r2SCAN+rVV10 gives S adsorbed on clean Al(111), coverage 1.2 nm⁻² (cell area 0.83 nm²) (remark: from a provisional projection) a mean S-Al ICOHP (added S bonded to 3 Al, in an fcc hollow) of -4.36 eV and a mean S-Al bond order ICOBI (added S bonded to 3 Al, in an fcc hollow) of 0.63.